Computed values

Crystal & Symmetry & Theory & Result \\
\hline
CoSi2 & I4/mcm & WC & electronic DOS in a window of about ±0.4 eV centered on the Fermi energy 0.359 states/eV per atom \\
NbIr3 & P6_3/mmc & GAM & electronic DOS in a window of about ±0.4 eV centered on the Fermi energy 0.447 states/eV per atom \\
Sc3Co6Cd2In & C2/m & r2SCAN meta-GGA & electronic DOS in a window of about ±0.4 eV centered on the Fermi energy 0.665 states/eV per atom; spin polarisation near the Fermi level -40.39 %; highest Γ-point phonon frequency of the simulation cell 253.5 cm-1; maximum local spin moment 1.473 Bohr magnetons \\
AsSe & R-3m & vdW-DF3-opt2 & electronic DOS in a window of about ±0.4 eV centered on the Fermi energy 0.604 states/eV per atom \\
La2GaAl2Ge & Amm2 & r2SCAN meta-GGA & electronic DOS in a window of about ±0.4 eV centered on the Fermi energy 0.431 states/eV per atom \\
Ta2NbWGe2Si6 & I4mm & BEEF-vdW & electronic DOS in a window of about ±0.4 eV centered on the Fermi energy 0.277 states/eV per atom \\
Sc3In2Ga & P4/mmm & TM & electronic DOS in a window of about ±0.4 eV centered on the Fermi energy 0.809 states/eV per atom \\
Hf4GeC3 & Pm-3m & DFT-LDA & electronic DOS in a window of about ±0.4 eV centered on the Fermi energy 0.165 states/eV per atom; G_Hill 145.4 GPa; polycrystalline Young's modulus (Hill) 356.4 GPa; highest Γ-point phonon frequency of the simulation cell 457.8 cm-1; alloy formation enthalpy from the Fm-3m parent compounds HfC and HfGe 400.2 meV atom⁻¹; νH 0.226 \\
BaSr7Pb16 & Pm & GGA-PBEsol & electronic DOS in a window of about ±0.4 eV centered on the Fermi energy 0.451 states/eV per atom \\
Re3S5Te & Cm & revTPSS & electronic DOS in a window of about ±0.4 eV centered on the Fermi energy 0.493 states/eV per atom \\
Ta2NbSi2 & P4/mbm & rMS-RPBEl & electronic DOS in a window of about ±0.4 eV centered on the Fermi energy 0.540 states/eV per atom; alloy formation enthalpy from the P4/mbm parent compounds Nb3Si2 and Ta3Si2 16.52 meV atom⁻¹ \\
Ta2V & P4/nmm & GGA-PBEsol & electronic DOS in a window of about ±0.4 eV centered on the Fermi energy 1.392 states/eV per atom \\